Computed values

Within HSE06 (relaxed in HSE06), an O vacancy holding one H in amorphous InGaZnO4 of low density (4.75 g/cm³) (mean over sites) (remark: a learned potential made the glass; not checked against measurements; leaves out levels buried in the valence band, so may be too shallow; some of its traps are shallow in r2SCAN, and may ionise in a larger cell) is found to have an occupied Kohn-Sham defect level with respect to the conduction band edge, charge -1 of -0.90 eV.

an O vacancy holding one H in amorphous In-Zn oxide (In:Zn = 1:1) (mean over sites) was studied in HSE06 (relaxed in HSE06) (remark: a learned potential made the glass; not checked against measurements; leaves out levels buried in the valence band, so may be too shallow; some of its traps are shallow in r2SCAN, and may ionise in a larger cell), where its occupied Kohn-Sham defect level with respect to the conduction band edge, charge -1 equals -0.52 eV.

Within DD-PBE0, H_O in a-GaZnO (Ga:Zn = 1:1) (mean over sites) (remark: a learned potential made the glass; not checked against measurements; leaves out levels buried in the valence band, so may be too shallow; some of its traps are shallow in r2SCAN, and may ionise in a larger cell) is found to have an occupied Kohn-Sham defect level with respect to the conduction band edge, charge -1 of -2.72 eV.

an O vacancy in amorphous In-Ga-Zn oxide (In:Ga:Zn = 10:1:1) (mean over sites) was studied in r2SCAN (remark: a learned potential made the glass; probably too shallow; leaves out levels buried in the valence band, so may be too shallow; some of its traps are shallow in r2SCAN, and may ionise in a larger cell), where its occupied Kohn-Sham defect level with respect to the conduction band edge, charge 0 equals -0.39 eV.